| Formula | Symmetry | System | Functional | Remark | Result |
|---|---|---|---|---|---|
| Mo₃Si | #223 | In impurity, rich limits from the elemental reference phases or the onset of spontaneous vacancy formation, neglecting secondary compound phases | PBEsol on r2SCAN geometries | not checked against measurements | equilibrium interstitial diffusion activation energy Q in the Mo-rich limit, measured from its lowest-energy site 9.87 eV; equilibrium interstitial diffusion activation energy Q in the Si-rich limit, measured from its lowest-energy site 8.39 eV |
| MoSi₂ | #139 | Mn impurity, rich limits from the elemental reference phases or the onset of spontaneous vacancy formation, neglecting secondary compound phases | RPBE on r2SCAN geometries | not checked against measurements; may not be converged with the cell's size; this route is in doubt | equilibrium interstitial diffusion activation energy Q in the Mo-rich limit, measured from its lowest-energy site 5.46 eV; equilibrium interstitial diffusion activation energy Q in the Si-rich limit, measured from its lowest-energy site 6.78 eV |
| Nb₄N₃ | #139 | Ag impurity, rich limits from the elemental reference phases or the onset of spontaneous vacancy formation, neglecting secondary compound phases | optB86b-vdW on r2SCAN geometries | not checked against measurements | equilibrium interstitial diffusion activation energy Q in the Nb-rich limit, measured from its lowest-energy site 5.50 eV; equilibrium interstitial diffusion activation energy Q in the N-rich limit, measured from its lowest-energy site 7.51 eV |